Calculated properties

* Sr11InSb9 (Iba2), (101)-oriented surface, Sr-terminated, with a half-occupied layer of Sb and Sb beneath and, on the other side, terminated by a half-occupied layer of Sb, with Sr, In, Sb, Sb, Sr, Sr, SrSb, Sr, 2 Sr, SrSb, Sb, Sr, Sr, Sb, Sb, 2 Sb and Sr beneath: r2SCAN+rVV10 mean E_surf 0.84 J m⁻², azimuthally averaged mean surface stress (tensile > 0) 0.5 N/m
* Ca2MgRh4Ge3 (P-4m2), (100)-oriented surface, CaMgRh2Ge-terminated, with CaRh2Ge2 beneath and, on the other side, CaRh2Ge2-terminated, with CaMgRh2Ge beneath: r2SCAN mean E_surf 1.32 J m⁻², azimuthally averaged mean surface stress (tensile > 0) 1.2 N/m
* Y2MnSe4 (Fd-3m), (100)-oriented surface, terminated by a half-occupied layer of Mn, with Y2Se4 beneath: r2SCAN+rVV10 mean E_surf 0.64 J m⁻², filled surface-state level above E_v 0.31 eV, azimuthally averaged mean surface stress (tensile > 0) 0.6 N/m
* ordered In0.125Ga0.875N (Cm), (001)-oriented surface, Ga2N2-terminated, with N beneath and, on the other side, Ga2N2-terminated, with InGaN2 beneath: r2SCAN mean E_surf 1.77 J m⁻², filled surface-state level above E_v 0.42 eV, azimuthally averaged mean surface stress (tensile > 0) -1.5 N/m